Computed values

Q: What does LDA give for a (110)-oriented surface of AlMoTi₂ (Fm3̄m, #225) (film thickness 11.1 Å)?
A: The workfunction is 4.67 eV.

Q: What does PBE give for SnTi₂Pb₃O₉ (Pm, #6)?
A: The unit-cell edge length a is 6.247 Å, the lattice parameter b is 3.863 Å and the lattice parameter c is 9.144 Å.

Task: estimate the PBE result for a (112̄0)-oriented surface of Cd₂MgTe₃ (P3m1, #156) (film thickness 7.0 Å).
Answer: mean nearest-neighbour (NN) spacing 2.796 Å, extent of the slab's atomic coordinates along the surface normal 5.067 Å and shortest interatomic contact 2.755 Å

Task: estimate the PW91 result for a (101̄1)-oriented surface of PtTe (R3̄m, #166) (film thickness 13.5 Å) (remark: doubtful: it includes the strain energy of another functional's geometry).
Answer: surface energy γ 0.82 J m⁻²

Q: What does PBEsol give for a (110)-oriented surface of TaTiSi₄ (F222, #22) (film thickness 8.3 Å)?
A: The near-Fermi-level density of states (DOS, window half-width ≈ 0.2 eV) is 0.543 states/eV per atom.

Task: estimate the PBE result for a neutral zirconium vacancy in SnZrBa₂O₆ (Fm3̄m, #225) (40-site supercell).
Answer: mean radial shift ⟨Δr⟩ of the defect's first neighbours (negative if inward) 0.103 Å and maximum host-atom displacement 0.156 Å

Task: estimate the PBE result for NiW₃ (Pm3̄m, #221) (remark: doubtful: it includes the strain energy of another functional's geometry).
Answer: formation enthalpy 0.20 eV atom⁻¹

Task: estimate the PBE result for InAl3C3 (P-6m2).
Answer: near-Fermi-level density of states (DOS, window half-width ≈ 0.4 eV) 0.259 states/eV per atom

Task: estimate the PBEsol result for a (100)-oriented surface of alpha-cristobalite SiO₂ (film thickness 5.0 Å).
Answer: surface energy γ 0.66 J m⁻²
As measured, SiO2 (amorphous) has a mean surface energy of 0.259 J/m² (296 K, heat of solution).

Task: estimate the PBE+D3(BJ) result for a sheet of AlGa₂InS₆ (Cm, #8) (2L).
Answer: cleavage energy E_cl 0.55 J m⁻²

Q: What does PBE give for a neutral tungsten vacancy in WTiSi₄ (F222, #22) (36-site supercell)?
A: The near-Fermi-level density of states (DOS, window half-width ≈ 0.4 eV) is 0.352 states/eV per atom.

Q: What does AM05 give for a (101̄0)-oriented surface of ScMg₂ (P6₃/mmc, #194) (film thickness 11.1 Å) (remark: doubtful: it includes the strain energy of another functional's geometry)?
A: The surface energy γ is 1.01 J m⁻².

Q: What does r2SCAN give for a sheet of ordered Al₀.₇₅Ga₀.₂₅N (remark: doubtful: the cell and its end members may not have kept one structure)?
A: The ΔE_mix vs. isostructural 2D AlN and 2D GaN is 2.654 meV per atom.

Task: estimate the PBE result for a (110)-oriented surface of Mo₂TaSbN₂ (P4mm, #99) (film thickness 8.7 Å).
Answer: near-Fermi-level density of states (DOS, window half-width ≈ 0.2 eV) 0.458 states/eV per atom

Q: What does PBE give for a (112̄0)-oriented surface of AlAg (R3̄m, #166) (film thickness 8.9 Å)?
A: The surface energy γ is 0.88 J m⁻².

Task: estimate the r2SCAN result for a neutral palladium vacancy (next to 3 Al and 6 Y) in AlPdY (P31m, #157) (27-site supercell).
Answer: mean radial shift ⟨Δr⟩ of the defect's first neighbours (negative if inward) 0.026 Å and maximum host-atom displacement 0.126 Å

Task: estimate the PBE result for a (110)-oriented surface of MgCaGe (F4̄3m, #216) (film thickness 19.2 Å).
Answer: ionization energy 3.66 eV

Q: What does HSE03 give for a sheet of ordered In₀.₇₅Ga₀.₂₅Se (Pm, #6) (1L)?
A: The computed lowest direct band-gap energy E_dir is 2.298 eV.

Task: estimate the r2SCAN result for Ga substituting for Si in TiSiO4 (C2) (1 in 6).
Answer: largest atomic spin magnetic moment 0.147 Bohr magnetons

Q: What does r2SCAN give for a (010)-oriented surface of Nb₄CN (P2₁/m, #11) (film thickness 7.8 Å)?
A: The surface energy γ is 2.97 J m⁻².

Task: estimate the HSEsol result for Na₂SO₄ (Cmcm, #63).
Answer: computed E_gap 6.92 eV

Task: estimate the PBE result for CrTiH (Amm2, #38).
Answer: unit-cell edge length a 4.051 Å, lattice parameter b 3.212 Å, lattice parameter c 4.661 Å, density ρ 5.523 g/cm3, mean nearest-neighbour (NN) spacing 1.847 Å and shortest interatomic contact 1.716 Å

Task: estimate the r2SCAN result for a (001)-oriented surface of ordered Sn₀.₂₅Si₀.₇₅ (Cmcm, #63) (d_slab = 8.0 Å, hydrogen termination).
Answer: film thickness t between the outermost non-hydrogen atom centers 6.139 Å and shortest distance between non-H atoms 2.342 Å

Q: What does WC give for a (101̄0)-oriented surface of hcp Ag (P6₃/mmc, #194) (film thickness 4.9 Å) (remark: doubtful)?
A: The near-Fermi-level density of states (DOS, window half-width ≈ 0.2 eV) is 0.256 states/eV per atom.